Computed values

| Compound | Symmetry | Functional | Remark | Surface energy [J/m^2] |
|---|---|---|---|---|
| Al2SnS4 (110) | #97 | r2SCAN | may be polar | 0.72 |